Simulation summary

Calculations on Cd dissolved in Nb2N (P-31m, no. 162) (chemical potentials bounded by the elemental phases or spontaneous vacancy formation, competing compounds not considered) with optB86b-vdW on r2SCAN geometries (remark: the same calculation in r2SCAN missed its lab check) yield an activation energy for Nb-vacancy-mediated diffusion at equilibrium under Nb-rich conditions, referenced to the most stable site of 6.07 eV and an activation energy for Nb-vacancy-mediated diffusion at equilibrium under N-rich conditions, referenced to the most stable site of 4.49 eV.